Simulation summary

Compound; Space group; Theory; Remark; me* [m0]
InSe2Y; R-3m; r2SCAN; -; 0.70
LiNbO6Te; R3; r2SCAN; -; 0.66
zirconium tungstate; P-3m1; N12; -; 0.84
AcBLi2Se4; I-42m; r2SCAN+D3(BJ)-ATM; -; 0.40
BiS4Sb3Te2; Cm; HSE06+D3(BJ); -; 0.50
lead indium tantalate; P4/mmm; HLE17; doubtful; 0.52
AlN8Sc6Y; Cmmm; BEEF-vdW; doubtful: the gap is so narrow that the bands may be inverted; 0.22
BLi2O4Sc; I-4; r2SCAN; -; 1.20
AgAl2Sc3Se8; R3m; SCAN+rVV10; -; 0.25
MgCd3Se2Te2; Cmm2; r2SCAN; -; 0.13
AsBrS; P6_3mc; PBEsol+D3(BJ); -; 2.44
Cd2S3SeZn2; C2; PBEsol; -; 0.12